PBEsol run on YbCo2 (Fd-3m), Ti substituting for Yb, 12.5% Ti (remark: 4f moments left out) finished: largest spin moment on one atom = 0.902 μB
r²SCAN run on V2AlN (P63/mmc), (11-20) surface, 4.3 Å film finished: work function = 3.9 eV
PBEsol run on YKFr2Br6 (110) surface (Fm-3m), slab thickness = 12.4 Å finished: electron affinity = 2.4 eV
PBEsol run on ScNi5 (P6/mmm), Mn substituting for Ni (6-fold site), 3.33% Mn finished: density of states within about 0.4 eV of the Fermi level = 1.139 states/eV per atom, spin polarisation near the Fermi level = -16.76 %, net spin moment of the cell = 9.98 μB, largest spin moment on one atom = 3.020 μB
PBEsol run on Ga3Al4N7 (Cm), Fe substituting for Ga (site 3 of 3), 1 in 6 finished: net spin moment of the cell = 5 μB, largest spin moment on one atom = 3.497 μB
r²SCAN run on Pd3Pt3Ti2 (P63/mmc) finished: lattice constant a = 5.524 Å, lattice constant c = 9.018 Å
HSE06 run on ordered Cd0.5Hg0.5S0.5Se0.5 (11-20) surface (P3m1), slab thickness = 10.6 Å finished: ionization energy = 6.1 eV
LDA run on Zr6CN2 (10-10) surface (P-31m), slab thickness = 19.6 Å finished: density of states within about 0.2 eV of the Fermi level = 0.998 states/eV per atom
r²SCAN run on GaIn2Mg6 (P-62m) finished: volume = 22 Å³/atom
EAM (force field) run on Pd3Co4Fe3 (P3m1) finished: bulk modulus = 153 GPa
HSE06 run on Ti5NbC6 (C2/m) finished: theoretical band gap = 0.0 eV
HSE06 run on CaScCu2Ge2 (P-3m1), neutral Cu-on-Sc antisite, 24-atom cell, from the pure elements (remark: doubtful: it includes the strain energy of another functional's geometry) finished: defect formation energy = 2.8 eV
TM run on ordered In0.75Al0.25As0.5Sb0.5 (P1), neutral antisite antimony on the indium sublattice (site 2 of 3), 32 atoms per supercell, pure elements as reference (remark: doubtful: it includes the strain energy of another functional's geometry) finished: defect formation energy = 1.4 eV
r²SCAN run on Pd4Cu3In2 (C2/m), (010) surface, 6.0 Å film (remark: doubtful) finished: density of states within about 0.2 eV of the Fermi level = 0.472 states/eV per atom
HSE06 run on Pt4AlMg7 (C2/m), near pair finished: density of states within about 0.4 eV of the Fermi level = 0.284 states/eV per atom
MACE-MPA-0 (machine-learned potential) run on CuZnSc8Se2S4 (C2/m) finished: transverse speed of sound in a polycrystal = 3.329 km/s, elastic Debye temperature = 415.3 K
r²SCAN+D4 run on Ga2InPAs2 (P3m1), neutral vacancy on the indium sublattice (site 1 of 2), 36 atoms per supercell, pure elements as reference finished: defect formation energy = 2.5 eV
PBEsol run on HfGeO4 (P-421m), gallium substituting for germanium, 1 out of 4 finished: substitution energy = 1.1 eV
WC run on Cu14InGa (P4/mmm), neutral In-on-Cu antisite (site 1 of 5), 32-atom cell finished: density of states within about 0.4 eV of the Fermi level = 0.282 states/eV per atom
PBEsol run on Co3YO6 (C2/m), manganese substituting for cobalt (site 1 of 2), 1 out of 9 finished: theoretical widest gap near the Fermi level = 0.863 eV, theoretical gap between filled and empty levels = 0.000 eV
HISS run on Ga4Ti2Ca (I4/mmm) finished: density of states within about 0.4 eV of the Fermi level = 0.515 states/eV per atom
vdW-DF run on CdCaBaPAs (010) surface (Cmc21), slab thickness = 8.6 Å finished: ionization energy = 2.0 eV
r²SCAN run on Ir2MgO6 (001) surface (P42/mnm), slab thickness = 13.9 Å finished: surface energy = 2.4 J/m2
r²SCAN+rVV10 run on Cu3Ni (P4/mmm), neutral oxygen interstitial, 32-atom supercell, Ni-rich conditions finished: defect formation energy = 0.4 eV